Calculated properties

[r²SCAN+rVV10] Bi2Hf3Te2 (#12): minimum Hf–Te interatomic distance = 2.86 Å, minimum Hf–Bi interatomic distance = 2.95 Å
[DFT (r2SCAN)] Al3Ti5 (#65): log-log slope of magnetic moment versus volume = 8.41, bulk modulus under hydrostatic loading = 111 GPa